Computed values

PET-MAD-S 1.6 (machine-learned potential) run on SrPtSn2 [Cmcm] finished: bulk modulus B = 62 GPa
HSE06 hybrid DFT run on In2Ti2O7 [C2/m] finished: ΔEf = -2.53 eV atom⁻¹